BaAu3Ga4(211) surface (P4/mmm, no. 123)
functional: DFT (r2SCAN)
surface energy per unit area: 0.8 J/m²

Ti2InB2(0001) surface (P-6m2, no. 187)
functional: DFT (r2SCAN)
surface energy per unit area: 1.8 J/m²

CdZn3O4 (P63mc), (21-30) surface
functional: DFT (r2SCAN)
surface energy per unit area: 1.0 J/m²

Sc5Ge4(001) surface (Pnma, no. 62)
functional: DFT (r2SCAN)
remark: perhaps lowered by a distortion
surface energy per unit area: 1.3 J/m²

GaAl4N5(102) surface (P21, no. 4)
functional: r2SCAN+rVV10
surface energy per unit area: 2.5 J/m²

Ba4CuZn3Si19 (R3c), (0001) surface
functional: DFT (r2SCAN)
surface energy per unit area: 0.9 J/m²

Cu2InAlSe3S(10-1) surface (P1, no. 1)
functional: DFT (r2SCAN)
surface energy per unit area: 0.5 J/m²

CaSc4O6(001) surface (C2/m, no. 12)
functional: DFT (r2SCAN)
surface energy per unit area: 1.4 J/m²

aluminum tantalate (AlTaO4) (C2/m, no. 12), (110) facet
functional: r2SCAN+rVV10
surface energy per unit area: 1.2 J/m²

Hg4Ti6Ta4O25 (P-1), (100) surface
functional: r2SCAN+U
remark: perhaps lowered by a distortion
surface energy per unit area: 0.6 J/m²

bismuth oxide (Bi2O3) (C2, no. 5), (10-1) facet
functional: DFT (r2SCAN)
surface energy per unit area: 0.3 J/m²

V4Mo3Tc (I4/mmm), (116) surface
functional: DFT (r2SCAN)
surface energy per unit area: 3.2 J/m²

CaPd2Ga2(001) surface (P4/nmm, no. 129)
functional: DFT (r2SCAN)
surface energy per unit area: 1.1 J/m²

Mg8MoSn7Sb16(111) surface (P-4, no. 81)
functional: r2SCAN+rVV10
surface energy per unit area: 0.7 J/m²

AgCu2PS4 (Pmn21), (010) surface
functional: DFT (r2SCAN)
surface energy per unit area: 0.2 J/m²

Na12Nb4O15(O2) (P1, no. 1), (1-11) facet
functional: DFT (r2SCAN)
surface energy per unit area: 0.4 J/m²